C-decorated Σ7(321)/[-111] STGB in fcc-Rh, interstitially segregated, 1.23 solute atoms per square nanometre by r2SCAN + Landauer transport (remark: this method missed its lab check on pure metals' clean boundaries; may not be converged) → specific resistance added to the clean boundary's -0.010 fΩ m², specific resistance 0.493 fΩ m², mean electron reflection probability 53.3 %, Landauer conductance per area 1.080 ×10¹⁵ S/m²
interstitial C at the (8 -9 1 5)/(4 -3 -1 -15) asymmetric grain boundary (86°) of hcp Ru, number 71 of 84 candidate sites, most stable first, ranked by a machine-learned force field, solute areal density 0.97 nm⁻² by LAK + Landauer transport (remark: the same calculation in r2SCAN missed its lab check on pure metals' clean boundaries) → specific resistance added to the clean boundary's 0.036 fΩ m², specific resistance 0.858 fΩ m², mean electron reflection probability (incident from the (8 -9 1 5) grain) 55.6 %, mean electron reflection probability (incident from the (4 -3 -1 -15) grain) 61.4 %, Landauer conductance per area 0.6821 ×10¹⁵ S/m²
H-decorated Σ7(321)/[-111] STGB in fcc-Cu, interstitially segregated, 4.18 solute atoms per square nanometre by PBEsol + Landauer transport (remark: the same calculation in r2SCAN missed its lab check on pure metals' clean boundaries; may not be converged) → specific resistance added to the clean boundary's 0.091 fΩ m², specific resistance 0.246 fΩ m², mean electron reflection probability 22.0 %, Landauer conductance per area 0.8945 ×10¹⁵ S/m²
Ru-doped Σ5 (310)[001] symmetric tilt grain boundary in bcc Mo, Mo-site substitution, solute areal density 1.27 nm⁻² by PBEsol + Landauer transport (remark: the same calculation in r2SCAN missed its lab check on pure metals' clean boundaries; may not be converged) → specific resistance added to the clean boundary's 0.033 fΩ m², specific resistance 0.671 fΩ m², mean electron reflection probability 45.9 %, Landauer conductance per area 0.6843 ×10¹⁵ S/m²
Zn at the Σ11 (113)[1-10] STGB in fcc Ir, Ir-site substitution, solute areal density 2.72 nm⁻² by PBEsol + spin-orbit coupling + Landauer transport (remark: the same calculation in r2SCAN missed its lab check on pure metals' clean boundaries; may not be converged) → specific resistance added to the clean boundary's 0.171 fΩ m², specific resistance 0.500 fΩ m², mean electron reflection probability 49.2 %, Landauer conductance per area 0.9841 ×10¹⁵ S/m²
W substituting for Ni at the Σ5 (310)[001] symmetric tilt grain boundary in CsCl-type NiAl, 1.29 solute atoms per nm² by LAK + Landauer transport (remark: the same calculation in r2SCAN missed its lab check on pure metals' clean boundaries; may not be converged) → specific resistance added to the clean boundary's 0.34 fΩ m², specific resistance 0.935 fΩ m², mean electron reflection probability 48.3 %, Landauer conductance per area 0.5160 ×10¹⁵ S/m²
interstitial O at the asymmetric 52.2° grain boundary (3 -4 0)/(2 -11 10) (Σ75) in CsCl-type RuAl, site ranked 16 of 127 from the most stable by a learned potential, 0.75 solute atoms per nm² by PBEsol + Landauer transport (remark: the same calculation in r2SCAN missed its lab check on pure metals' clean boundaries) → specific resistance added to the clean boundary's 0.039 fΩ m², specific resistance 1.32 fΩ m², mean electron reflection probability (incident from the (3 -4 0) grain) 64.2 %, mean electron reflection probability (incident from the (2 -11 10) grain) 64.3 %, Landauer conductance per area 0.4875 ×10¹⁵ S/m²
Mo substituting for Si at the asymmetric 60° grain boundary (-9 3 4)/(-5 -1 20) in C11b MoSi2, minimum-energy configuration among those tested, 1.66 antisite atoms/nm² by PBEsol + Landauer transport (remark: the same calculation in r2SCAN missed its lab check on pure metals' clean boundaries; includes any change in the boundary's own structure; a lower structure may exist; sensitive to the cell, as the crystal has few channels) → specific resistance added to the clean boundary's -2.2 fΩ m²
interstitial N at the (211) twin boundary in θ-CuAl2, with 1.36 solute atoms per square nanometre by PBEsol + Landauer transport (remark: the same calculation in r2SCAN missed its lab check on pure metals' clean boundaries; may include another fault beside the boundary; may not be converged) → specific resistance added to the clean boundary's 0.054 fΩ m², specific resistance 0.921 fΩ m², mean electron reflection probability 47.6 %, Landauer conductance per area 0.5168 ×10¹⁵ S/m²